Calculated properties

compound	symmetry	case	theory	remark	quadrupole coupling eQVzz/h of ⁶⁹Ga [MHz]	field-gradient asymmetry η
wurtzite GaN	P63mc	interstitial Au, charge +2, spin 1/2, about Cs symmetry, nucleus: Ga with 4 N at 1.90 to 2.01 Å and 1 Ga at 2.73 Å, 5.69 Å from the atom with the most spin	DFT-HSE06	the sign means little, as η is near 1	-31.3	0.96